Relaxed structures from a DFT study of these cases:
- B on Si's site with added H near the interface of SiO2 on Si(001) (model 3)
- B on Si's site near the interface of SiO2 on Si(001) (model 3)

They can include metastable forms and reference structures, such as a clean host or a free molecule. Learned potentials proposed many of the starting structures, and made any amorphous part.

A periodic cell (BH7O69Si132), relaxed in r2SCAN:
209
Lattice="10.8886 0 0 0 10.8886 0 0.5359 0.1607 30.0152" pbc="T T T"
O 2.811 8.187 0.145
O 8.317 2.698 0.238
Si 4.412 4.108 0.625
Si 1.654 7.096 0.597
Si 3.934 9.308 0.617
Si 1.294 1.292 0.718
Si 9.143 9.106 0.744
Si 7.247 1.556 0.769
Si 9.431 3.775 0.814
Si 7.457 7.379 0.767
Si 2.822 5.406 1.841
Si 5.578 8.206 1.942
Si 2.834 0.029 1.967
Si 8.326 5.516 1.966
Si 0.092 8.204 1.967
Si 5.679 2.769 2.056
Si 8.297 10.843 2.102
Si 0.041 2.621 2.168
Si 4.229 1.381 3.331
Si 1.49 4.082 3.321
Si 4.222 6.757 3.264
Si 1.459 9.563 3.348
Si 6.987 4.16 3.403
Si 9.715 6.786 3.379
Si 6.84 9.559 3.415
Si 9.631 1.268 3.519
Si 2.852 8.147 4.642
Si 2.854 2.731 4.698
Si 0.164 5.427 4.741
Si 5.558 5.463 4.729
Si 8.278 8.158 4.7
Si 5.53 0.035 4.772
Si 8.292 2.733 4.768
Si 0.145 10.843 4.819
Si 1.503 1.368 6.102
Si 6.914 1.385 6.12
Si 4.207 4.087 6.085
Si 9.682 4.069 6.11
Si 1.519 6.808 6.075
Si 6.929 6.814 6.098
Si 4.173 9.51 6.074
Si 9.63 9.489 6.118
Si 8.297 5.429 7.447
Si 11.015 8.135 7.448
Si 0.137 2.706 7.48
Si 5.559 2.738 7.468
Si 2.858 5.449 7.46
Si 5.554 8.178 7.453
Si 2.836 10.875 7.456
Si 8.282 10.888 7.464
Si 9.646 1.348 8.845
Si 4.198 1.362 8.804
Si 1.502 4.072 8.824
Si 6.94 4.078 8.832
Si 4.214 6.808 8.841
Si 9.666 6.776 8.813
Si 1.467 9.511 8.816
Si 6.905 9.542 8.828
Si 8.277 8.138 10.138
Si 2.868 2.718 10.187
Si 8.281 2.709 10.217
Si 5.591 5.443 10.193
Si 11.022 5.413 10.182
Si 2.831 8.17 10.197
Si 5.542 10.922 10.185
Si 11.005 10.859 10.194
Si 1.506 1.341 11.526
Si 9.611 9.477 11.515
Si 4.185 9.569 11.547
Si 6.874 1.378 11.593
Si 4.242 4.077 11.562
Si 9.66 4.078 11.566
Si 1.497 6.757 11.552
Si 6.953 6.8 11.558
Si 5.571 8.203 12.849
Si 11.046 2.695 12.868
Si 2.921 5.444 12.929
Si 10.931 8.06 12.857
Si 8.202 10.802 12.859
Si 5.569 2.782 13.026
Si 8.305 5.437 12.955
Si 2.837 10.911 12.958
Si 9.587 1.306 14.082
Si 1.404 9.424 14.129
Si 1.552 4.041 14.23
Si 4.317 6.861 14.273
Si 6.901 9.446 14.322
Si 4.193 1.4 14.384
Si 6.944 4.19 14.421
Si 9.63 6.775 14.379
Si 10.841 10.717 15.392
Si 8.366 2.667 15.548
Si 2.772 8.134 15.514
Si 11.082 5.358 15.601
Si 3.048 2.981 15.746
Si 5.582 10.89 15.674
Si 5.832 5.836 15.821
Si 8.177 8.039 15.793
O 1.04 0.81 16.138
Si 10.103 3.616 16.808
Si 3.938 9.645 16.83
Si 7.254 1.139 16.936
Si 4.209 4.64 16.886
Si 1.752 6.534 16.908
Si 9.35 9.702 16.913
Si 0.822 1.979 17.236
O 2.337 2.579 17.226
B 7.018 6.97 17.164
O 8.31 10.874 17.446
O 2.985 5.599 17.452
H 6.383 8.077 17.479
H 3.07 10.55 17.633
O 6.733 1.982 18.234
O 4.917 3.926 18.169
H 9.719 3.993 18.183
O 1.033 7.186 18.215
O 10.013 9.04 18.264
Si 5.204 8.639 18.455
O 11.207 1.219 18.57
O 7.476 4.501 18.757
O 9.459 6.475 18.841
Si 6.279 3.408 18.855
Si 7.854 6.098 18.92
Si 10.561 7.664 18.939
O 5.901 9.872 19.254
O 4.797 7.507 19.539
Si 10.921 1.196 20.15
O 5.879 3.142 20.387
O 9.327 1.14 20.505
O 7.571 6.368 20.544
O 10.974 8.054 20.459
O 0.679 2.541 20.739
O 0.685 10.708 20.72
O 4.662 0.826 20.815
Si 5.622 10.429 20.769
O 3.274 3.001 21.002
Si 4.737 2.391 21.241
Si 4.553 7.66 21.163
O 1.561 4.936 21.441
Si 10.913 9.382 21.383
O 7.035 10.853 21.383
O 3.03 7.227 21.462
O 4.866 9.211 21.537
Si 8.596 0.224 21.636
Si 1.797 3.319 21.594
O 9.343 9.679 21.672
O 5.526 6.718 22.021
Si 7.038 6.137 22.066
Si 2.326 6.049 22.33
O 7.019 4.585 22.567
O 5.229 2.579 22.774
O 0.802 9.131 22.767
O 8.746 0.954 23.058
O 1.599 2.784 23.102
O 3.489 5.238 23.11
O 7.832 6.967 23.221
O 1.37 6.684 23.458
Si 6.251 3.558 23.572
H 2.061 3.208 23.833
Si 0.696 8.061 23.967
O 10.059 7.748 24.307
O 7.253 2.614 24.419
Si 8.091 1.229 24.501
O 5.404 4.435 24.641
Si 3.951 5.132 24.647
Si 8.591 7.22 24.634
O 7.15 10.847 24.92
O 2.805 4.191 25.32
O 4.031 6.591 25.323
O 1.411 8.649 25.27
O 9.323 1.429 25.527
O 8.687 5.825 25.475
O 7.911 8.375 25.559
O 5.411 8.849 25.723
Si 6.864 9.569 25.891
H 2.865 10.617 25.91
O 0.772 2.696 26.146
Si 4.535 7.666 26.427
Si 2.162 9.451 26.454
Si 10.167 2.244 26.632
Si 2.055 3.564 26.61
O 9.362 3.623 26.946
Si 8.966 5.201 26.948
O 3.245 8.397 27.085
O 3.123 2.605 27.348
O 5.299 4.138 27.407
O 6.942 10.163 27.407
O 5.402 6.825 27.518
O 1.64 4.785 27.576
O 10.192 6.036 27.641
O 1.084 9.962 27.551
O 5.386 1.428 27.727
O 7.61 5.365 27.807
O 10.363 1.21 27.874
Si 4.583 2.802 28.01
Si 6.027 5.436 28.084
Si 6.163 0.209 28.48
Si 0.57 5.53 28.531
Si 11.023 10.782 28.573
O 9.913 9.763 29.186
O 1.363 6.723 29.283
H 7.706 7.298 29.349
O 5.104 10.169 29.287
O 7.217 0.906 29.482
O 4.441 3.094 29.598
O 10.881 4.45 29.579
O 5.771 5.348 29.691
H 2.363 2.403 29.754
O 0.97 0.348 29.876

A periodic cell (BH7O69Si132), relaxed in r2SCAN:
209
Lattice="10.8886 0 0 0 10.8886 0 0.5359 0.1607 30.0152" pbc="T T T"
O 8.307 2.741 0.244
O 2.812 8.227 0.157
Si 4.382 4.092 0.632
Si 1.671 7.128 0.618
Si 3.933 9.347 0.628
Si 1.288 1.281 0.689
Si 9.146 9.101 0.737
Si 7.249 1.588 0.775
Si 7.442 7.402 0.759
Si 9.424 3.794 0.857
Si 2.812 5.422 1.839
Si 5.57 8.236 1.935
Si 2.831 0.066 1.969
Si 8.302 5.546 1.965
Si 0.085 8.223 1.974
Si 5.658 2.776 2.058
Si 8.301 10.862 2.076
Si 10.924 2.612 2.161
Si 4.2 6.792 3.243
Si 4.208 1.414 3.337
Si 1.462 4.108 3.301
Si 1.436 9.607 3.336
Si 6.95 4.201 3.386
Si 9.688 6.821 3.375
Si 6.826 9.603 3.391
Si 9.609 1.289 3.509
Si 2.829 8.185 4.613
Si 2.827 2.777 4.682
Si 8.265 2.774 4.734
Si 0.136 5.458 4.719
Si 5.526 5.51 4.708
Si 8.252 8.208 4.679
Si 5.515 0.07 4.756
Si 0.12 10.881 4.808
Si 1.483 6.857 6.039
Si 4.145 9.551 6.04
Si 1.465 1.423 6.076
Si 6.885 1.442 6.09
Si 4.17 4.147 6.058
Si 9.642 4.116 6.079
Si 6.884 6.875 6.063
Si 9.594 9.543 6.097
Si 8.249 0.065 7.434
Si 5.525 2.803 7.425
Si 10.984 2.763 7.449
Si 2.818 5.51 7.427
Si 8.249 5.492 7.391
Si 5.515 8.233 7.432
Si 10.98 8.19 7.408
Si 2.804 10.924 7.403
Si 4.153 1.425 8.732
Si 9.604 6.843 8.748
Si 9.601 1.42 8.818
Si 1.451 4.144 8.782
Si 6.891 4.163 8.78
Si 4.156 6.875 8.813
Si 1.428 9.581 8.763
Si 6.864 9.618 8.788
Si 5.491 0.122 10.121
Si 2.821 2.77 10.113
Si 10.943 5.488 10.11
Si 8.244 8.22 10.084
Si 10.979 10.932 10.144
Si 8.228 2.81 10.163
Si 5.537 5.513 10.153
Si 2.766 8.247 10.158
Si 1.464 1.425 11.48
Si 6.809 1.493 11.514
Si 4.18 4.116 11.486
Si 9.606 4.168 11.521
Si 1.373 6.849 11.479
Si 6.895 6.905 11.488
Si 9.593 9.555 11.459
Si 4.123 9.675 11.475
Si 8.189 10.943 12.717
Si 10.999 2.781 12.814
Si 2.773 5.467 12.758
Si 5.52 8.333 12.761
Si 2.788 0.113 12.918
Si 8.249 5.557 12.879
Si 10.869 8.156 12.872
Si 5.487 2.845 12.993
Si 9.542 1.399 14.019
Si 4.096 6.949 13.976
Si 1.379 9.534 14.125
Si 1.466 4.136 14.19
Si 6.87 9.679 14.161
Si 6.883 4.306 14.309
Si 4.122 1.457 14.392
Si 9.491 6.894 14.377
Si 8.327 2.806 15.446
Si 2.8 8.221 15.438
Si 10.763 10.794 15.364
Si 5.561 5.975 15.484
Si 10.992 5.471 15.555
Si 5.581 0.097 15.661
Si 2.965 3.059 15.717
Si 7.956 8.26 15.699
O 0.924 0.896 16.147
Si 4.629 9.062 16.644
B 6.221 7.665 16.688
Si 10.027 3.724 16.78
Si 4.122 4.764 16.796
Si 1.704 6.656 16.8
Si 7.242 1.336 16.884
Si 9.234 9.821 16.901
O 2.253 2.67 17.195
Si 0.739 2.065 17.25
H 6.158 6.596 17.3
O 8.312 0.204 17.42
O 2.887 5.681 17.388
H 4.114 9.379 18.003
O 6.821 2.305 18.142
H 9.524 4.126 18.112
O 4.943 4.17 18.067
O 0.957 7.346 18.069
O 9.899 9.151 18.253
O 11.18 1.291 18.595
Si 6.268 3.669 18.83
Si 6.369 7.913 18.759
O 7.354 4.894 18.884
O 9.448 6.62 18.944
Si 10.558 7.812 18.905
O 6.425 9.502 19.258
Si 7.948 6.306 19.508
O 5.013 7.306 19.494
Si 10.93 1.22 20.18
O 5.819 3.274 20.321
O 4.97 0.742 20.421
O 11.095 8.158 20.391
O 9.343 1.116 20.543
Si 5.838 10.269 20.594
O 0.679 2.557 20.784
O 0.747 10.763 20.767
O 3.309 2.694 20.976
Si 4.846 2.233 21.089
O 8.063 6.135 21.125
Si 4.669 7.577 21.064
O 1.765 4.834 21.39
O 3.146 7.152 21.382
O 4.923 9.16 21.357
Si 11.008 9.411 21.405
O 7.104 10.75 21.46
Si 1.9 3.215 21.595
Si 8.654 0.18 21.684
O 9.433 9.653 21.706
O 5.656 6.694 21.983
Si 2.452 5.994 22.275
Si 7.069 6.043 22.402
O 5.361 2.311 22.63
O 6.921 4.495 22.845
O 0.865 9.09 22.792
O 8.818 0.921 23.101
O 1.712 2.733 23.121
O 3.612 5.233 23.11
O 1.433 6.623 23.355
Si 6.164 3.301 23.638
O 7.625 6.933 23.628
H 2.002 3.27 23.866
Si 0.723 7.955 23.933
O 10.074 7.609 24.225
Si 8.151 1.12 24.549
O 7.188 2.413 24.51
O 5.168 3.991 24.712
Si 3.94 5.026 24.666
Si 8.665 7.156 24.837
O 7.314 10.672 24.951
O 2.626 4.312 25.303
O 1.393 8.472 25.295
O 4.247 6.45 25.35
O 9.363 1.403 25.577
O 8.806 5.727 25.596
O 5.578 8.731 25.74
H 2.842 10.492 25.793
O 8.135 8.315 25.851
Si 7.003 9.474 25.998
O 0.779 2.684 26.189
Si 4.654 7.585 26.433
Si 2.19 9.333 26.41
Si 2.048 3.578 26.623
Si 10.2 2.193 26.698
O 3.328 8.319 27.01
O 9.395 3.547 27.097
Si 9.032 5.13 27.079
O 3.201 2.636 27.238
O 5.384 4.149 27.436
O 1.16 9.872 27.547
O 6.969 10.158 27.471
O 5.484 6.819 27.601
O 5.413 1.44 27.719
O 1.69 4.735 27.681
O 10.248 6.002 27.726
O 10.437 1.13 27.9
O 7.68 5.338 27.927
Si 4.619 2.821 27.983
Si 6.092 5.426 28.16
Si 6.17 0.23 28.498
Si 0.63 5.521 28.607
Si 11.095 10.69 28.571
O 9.96 9.694 29.169
O 1.41 6.752 29.294
H 7.683 7.344 29.34
O 5.089 10.214 29.298
O 7.218 0.94 29.491
O 4.402 3.113 29.567
H 2.307 2.378 29.682
O 10.941 4.473 29.679
O 5.794 5.333 29.754
O 1.029 0.257 29.885

A periodic cell (BH7O69Si132), relaxed in r2SCAN:
209
Lattice="10.8886 0 0 0 10.8886 0 0.5359 0.1607 30.0152" pbc="T T T"
O 2.813 8.201 0.15
O 8.307 2.713 0.251
Si 4.388 4.076 0.621
Si 1.668 7.103 0.61
Si 3.936 9.321 0.621
Si 1.28 1.276 0.685
Si 9.146 9.083 0.745
Si 7.248 1.559 0.778
Si 7.443 7.382 0.773
Si 9.415 3.778 0.858
Si 2.82 5.405 1.839
Si 5.571 8.218 1.945
Si 2.825 0.044 1.957
Si 8.301 5.525 1.978
Si 0.09 8.201 1.974
Si 5.656 2.754 2.054
Si 8.305 10.842 2.089
Si 0.04 2.606 2.165
Si 4.208 1.389 3.333
Si 1.474 4.092 3.31
Si 4.208 6.771 3.256
Si 1.444 9.583 3.338
Si 6.951 4.172 3.393
Si 9.697 6.798 3.381
Si 6.832 9.58 3.405
Si 9.62 1.272 3.516
Si 2.837 8.168 4.626
Si 2.84 2.754 4.689
Si 8.274 2.752 4.746
Si 0.148 5.441 4.731
Si 5.538 5.485 4.721
Si 8.265 8.184 4.69
Si 5.519 0.054 4.763
Si 0.133 10.859 4.815
Si 1.482 1.399 6.087
Si 6.895 1.418 6.104
Si 4.186 4.119 6.074
Si 9.656 4.095 6.091
Si 1.498 6.837 6.056
Si 6.906 6.846 6.077
Si 4.153 9.536 6.055
Si 9.61 9.518 6.109
Si 8.264 0.039 7.445
Si 2.838 5.487 7.441
Si 8.274 5.468 7.419
Si 5.534 8.213 7.432
Si 10.998 8.169 7.431
Si 2.818 10.91 7.433
Si 11.004 2.741 7.459
Si 5.543 2.778 7.45
Si 4.173 1.407 8.774
Si 9.623 1.394 8.825
Si 1.475 4.117 8.796
Si 6.915 4.134 8.808
Si 9.635 6.817 8.784
Si 4.186 6.858 8.818
Si 1.443 9.56 8.793
Si 6.879 9.588 8.798
Si 10.991 5.459 10.145
Si 8.255 8.194 10.102
Si 5.516 0.084 10.15
Si 2.843 2.766 10.153
Si 8.262 2.773 10.186
Si 5.563 5.502 10.168
Si 2.805 8.226 10.172
Si 10.988 10.915 10.173
Si 1.487 1.402 11.506
Si 6.838 1.452 11.539
Si 4.206 4.136 11.521
Si 9.646 4.129 11.542
Si 1.446 6.821 11.506
Si 6.927 6.871 11.521
Si 9.583 9.536 11.48
Si 4.151 9.637 11.518
Si 10.902 8.129 12.83
Si 5.547 8.28 12.814
Si 8.184 10.899 12.793
Si 2.815 0.094 12.944
Si 11.033 2.754 12.86
Si 2.85 5.494 12.865
Si 8.288 5.512 12.9
Si 5.532 2.844 12.976
Si 9.566 1.362 14.06
Si 1.372 9.496 14.104
Si 1.515 4.123 14.23
Si 4.204 6.949 14.163
Si 6.829 9.622 14.25
Si 6.922 4.257 14.33
Si 9.585 6.856 14.34
Si 4.164 1.494 14.367
Si 10.816 10.775 15.391
Si 8.351 2.758 15.49
Si 2.765 8.246 15.482
Si 11.042 5.452 15.598
Si 5.74 5.906 15.647
Si 5.543 0.124 15.679
Si 3.035 3.071 15.747
Si 8.125 8.216 15.683
O 1.013 0.9 16.096
B 6.577 7.437 16.659
Si 10.074 3.684 16.792
Si 4.017 9.646 16.843
Si 7.254 1.272 16.917
Si 4.202 4.744 16.882
Si 1.747 6.64 16.862
Si 9.31 9.792 16.936
Si 0.808 2.036 17.232
O 2.317 2.652 17.216
O 8.327 0.132 17.433
O 2.958 5.682 17.418
H 3.158 10.488 17.726
H 9.611 4.046 18.147
Si 5.513 8.404 18.122
O 6.81 2.196 18.194
O 4.971 4.106 18.172
O 1.035 7.322 18.156
O 9.913 9.056 18.282
O 0.354 1.22 18.554
Si 6.303 3.566 18.9
O 7.457 4.724 18.94
O 9.583 6.481 19.017
Si 10.607 7.752 18.97
O 6.135 9.685 19.008
H 7.271 7.207 19.303
O 4.863 7.411 19.277
Si 8.125 6.059 19.608
Si 10.985 1.234 20.144
O 5.878 3.176 20.399
O 4.823 0.721 20.516
O 9.399 1.176 20.501
O 11.096 8.168 20.455
Si 5.781 10.299 20.478
O 0.735 2.601 20.677
O 0.775 10.787 20.784
Si 4.74 7.55 20.895
O 3.33 2.791 21.034
Si 4.821 2.215 21.164
O 8.245 5.874 21.215
O 7.136 10.793 21.175
O 3.234 7.158 21.343
O 5.062 9.092 21.299
O 1.766 4.901 21.367
Si 11.003 9.453 21.433
Si 8.634 0.241 21.59
Si 1.884 3.284 21.57
O 5.774 6.565 21.656
O 9.431 9.728 21.705
Si 2.497 6.042 22.246
Si 7.093 5.946 22.358
O 5.324 2.251 22.71
O 0.829 9.146 22.842
O 6.848 4.451 22.909
O 8.651 0.992 23.013
O 1.594 2.802 23.081
O 3.634 5.26 23.102
O 1.484 6.688 23.321
O 7.555 6.908 23.577
Si 6.105 3.263 23.712
H 1.881 3.32 23.841
Si 0.692 7.956 23.928
O 10.04 7.547 24.142
Si 8.111 1.119 24.521
O 7.135 2.402 24.606
Si 3.897 5.027 24.669
O 5.085 3.951 24.759
Si 8.625 7.126 24.773
O 7.311 10.65 24.925
O 2.556 4.342 25.285
O 1.3 8.431 25.336
O 4.231 6.44 25.359
O 9.384 1.387 25.484
O 8.771 5.706 25.552
O 5.561 8.723 25.749
H 2.787 10.445 25.749
O 8.118 8.291 25.794
Si 6.997 9.457 25.977
O 0.778 2.656 26.192
Si 4.638 7.575 26.44
Si 2.148 9.302 26.409
Si 10.182 2.165 26.648
Si 2.041 3.565 26.611
O 9.367 3.519 27.038
Si 9.026 5.109 27.032
O 3.302 8.302 27.003
O 3.228 2.639 27.188
O 5.422 4.128 27.436
O 6.981 10.145 27.451
O 5.472 6.804 27.605
O 1.153 9.867 27.563
O 5.412 1.416 27.726
O 1.702 4.691 27.708
O 10.267 5.962 27.661
O 10.38 1.092 27.851
O 7.696 5.348 27.911
Si 4.631 2.81 27.967
Si 6.107 5.416 28.156
Si 6.178 0.203 28.491
Si 0.622 5.497 28.591
Si 11.063 10.685 28.562
O 9.945 9.678 29.175
O 1.395 6.729 29.29
O 5.105 10.174 29.289
H 7.69 7.323 29.353
O 7.224 0.907 29.493
O 4.395 3.11 29.549
H 2.318 2.37 29.685
O 10.901 4.469 29.664
O 5.812 5.315 29.752
O 0.981 0.288 29.873

A periodic cell (BH7O69Si132), relaxed in r2SCAN:
209
Lattice="10.8886 0 0 0 10.8886 0 0.5359 0.1607 30.0152" pbc="T T T"
O 2.802 8.208 0.141
O 8.307 2.718 0.235
Si 4.406 4.12 0.616
Si 1.647 7.114 0.594
Si 3.928 9.328 0.614
Si 1.289 1.314 0.708
Si 9.142 9.126 0.744
Si 7.241 1.571 0.767
Si 9.419 3.796 0.814
Si 7.449 7.402 0.768
Si 2.816 5.424 1.836
Si 5.569 8.228 1.944
Si 2.826 0.052 1.964
Si 8.315 5.538 1.968
Si 0.087 8.223 1.97
Si 5.67 2.787 2.054
Si 8.292 10.863 2.103
Si 10.918 2.638 2.164
Si 4.217 1.406 3.332
Si 1.478 4.105 3.317
Si 4.21 6.78 3.265
Si 1.449 9.589 3.349
Si 6.973 4.184 3.404
Si 9.703 6.811 3.383
Si 6.83 9.585 3.417
Si 9.62 1.293 3.523
Si 2.841 8.173 4.644
Si 2.842 2.758 4.699
Si 0.152 5.452 4.742
Si 5.546 5.489 4.733
Si 8.265 8.186 4.705
Si 5.52 0.062 4.775
Si 8.28 2.761 4.771
Si 0.134 10.87 4.823
Si 1.49 1.398 6.108
Si 6.9 1.416 6.125
Si 4.192 4.117 6.09
Si 9.668 4.099 6.115
Si 1.504 6.837 6.077
Si 6.914 6.844 6.105
Si 4.16 9.54 6.079
Si 9.616 9.52 6.123
Si 11.012 2.738 7.487
Si 5.544 2.77 7.474
Si 2.843 5.481 7.465
Si 8.284 5.462 7.456
Si 5.539 8.21 7.463
Si 11.001 8.166 7.453
Si 2.824 10.907 7.464
Si 8.268 10.921 7.47
Si 4.184 1.397 8.813
Si 1.485 4.109 8.833
Si 6.921 4.114 8.839
Si 9.651 6.811 8.825
Si 1.45 9.546 8.822
Si 6.891 9.579 8.837
Si 9.629 1.384 8.854
Si 4.193 6.844 8.85
Si 5.528 0.072 10.198
Si 8.261 2.748 10.227
Si 2.854 2.757 10.197
Si 11.006 5.449 10.196
Si 5.573 5.481 10.201
Si 2.807 8.206 10.21
Si 8.262 8.178 10.151
Si 10.988 10.894 10.202
Si 1.49 1.379 11.531
Si 9.595 9.518 11.532
Si 6.858 1.422 11.61
Si 4.227 4.118 11.574
Si 9.635 4.12 11.579
Si 1.47 6.798 11.575
Si 6.933 6.842 11.567
Si 4.166 9.605 11.554
Si 11.022 2.729 12.872
Si 2.912 5.493 12.943
Si 10.899 8.098 12.89
Si 5.55 8.243 12.861
Si 8.184 10.843 12.877
Si 5.553 2.832 13.046
Si 8.281 5.485 12.97
Si 2.821 10.952 12.963
Si 9.571 1.345 14.106
Si 1.398 9.461 14.138
Si 1.526 4.083 14.22
Si 4.305 6.908 14.302
Si 6.862 9.504 14.335
Si 4.179 1.437 14.39
Si 6.915 4.264 14.45
Si 9.556 6.845 14.422
Si 10.832 10.741 15.402
Si 2.797 8.227 15.538
Si 8.331 2.72 15.558
Si 11.06 5.421 15.579
Si 3.029 3.023 15.725
Si 5.539 10.922 15.696
Si 5.832 5.928 15.883
Si 8.058 8.097 15.862
O 1.029 0.827 16.159
Si 10.117 3.642 16.772
Si 7.231 1.168 16.932
Si 4.193 4.682 16.857
Si 1.769 6.585 16.856
Si 4.057 9.578 16.944
Si 9.305 9.737 16.899
Si 0.832 2.002 17.247
O 2.334 2.621 17.217
B 6.863 7.171 17.296
O 2.953 5.617 17.431
O 8.334 10.95 17.447
H 3.198 10.448 17.801
O 4.872 3.92 18.13
O 6.72 1.999 18.245
H 9.758 4.028 18.181
O 1.022 7.187 18.199
Si 5.54 8.378 18.272
O 9.93 9.023 18.274
H 9.927 5.552 18.547
O 11.213 1.255 18.585
O 7.412 4.533 18.737
Si 6.221 3.415 18.834
O 9.502 6.401 18.827
Si 7.655 6.14 18.904
Si 10.616 7.741 18.934
O 6.093 9.695 19.167
O 4.854 7.409 19.453
Si 10.905 1.184 20.158
O 5.823 3.195 20.368
O 9.31 1.093 20.482
O 7.6 6.39 20.539
O 10.966 8.048 20.467
O 4.759 0.789 20.612
Si 5.673 10.34 20.6
O 0.683 10.69 20.707
O 0.635 2.52 20.79
O 3.248 2.857 21.027
Si 4.55 7.635 21.031
Si 4.749 2.308 21.186
O 1.595 4.886 21.404
O 3.029 7.182 21.366
O 4.822 9.197 21.388
Si 10.921 9.384 21.408
O 7.029 10.776 21.352
Si 8.573 0.184 21.617
Si 1.796 3.27 21.616
O 9.352 9.653 21.688
O 5.51 6.735 21.971
Si 7.004 6.141 22.059
Si 2.353 6.024 22.272
O 6.98 4.58 22.529
O 5.271 2.479 22.716
O 0.823 9.121 22.775
O 8.729 0.935 23.027
O 1.578 2.792 23.139
O 3.508 5.225 23.075
O 7.796 6.954 23.224
O 1.389 6.663 23.396
Si 6.239 3.512 23.521
H 2.037 3.232 23.861
Si 0.702 8.015 23.948
O 10.058 7.691 24.241
O 7.27 2.615 24.383
Si 8.101 1.228 24.477
O 5.373 4.356 24.602
Si 3.956 5.119 24.617
Si 8.585 7.209 24.621
O 7.164 10.855 24.923
O 2.784 4.224 25.307
O 4.083 6.578 25.287
O 1.383 8.572 25.281
O 9.345 1.441 25.487
O 8.673 5.821 25.472
O 7.944 8.388 25.544
O 5.435 8.845 25.71
H 2.83 10.572 25.843
Si 6.884 9.572 25.887
O 0.779 2.712 26.144
Si 4.558 7.658 26.402
Si 2.151 9.413 26.431
Si 10.174 2.246 26.612
Si 2.061 3.58 26.606
O 9.359 3.618 26.936
Si 8.971 5.198 26.943
O 3.258 8.377 27.052
O 3.142 2.618 27.32
O 5.323 4.142 27.395
O 6.95 10.162 27.406
O 5.421 6.826 27.503
O 1.091 9.944 27.538
O 1.656 4.786 27.594
O 10.207 6.034 27.615
O 5.396 1.432 27.718
O 10.366 1.198 27.842
O 7.627 5.37 27.82
Si 4.597 2.811 27.994
Si 6.041 5.441 28.081
Si 6.168 0.214 28.475
Si 0.574 5.54 28.529
Si 11.035 10.78 28.555
O 9.924 9.773 29.184
O 1.356 6.741 29.279
H 7.697 7.324 29.349
O 5.104 10.18 29.282
O 7.218 0.914 29.48
O 4.445 3.106 29.581
O 10.868 4.472 29.579
O 5.768 5.36 29.685
O 0.989 0.369 29.844
H 2.359 2.441 29.759
